First-principles data

When O vacancy in low-density a-InGaZnO4 (density 5.53 g/cm³) (mean across sites) is calculated with HSE06 + transition-state theory with r2SCAN prefactors (remark: a learned potential made the glass; not checked against measurements), the common logarithm of the vacancy jump frequency in s⁻¹ over the lowest barrier, charge state +2, at 100 °C is 3.7, the common logarithm of the vacancy jump frequency in s⁻¹ over the lowest barrier, charge state +2, at 250 °C is 6.3 and the common logarithm of the vacancy jump frequency in s⁻¹ over the lowest barrier, charge state +2, at 400 °C is 7.8.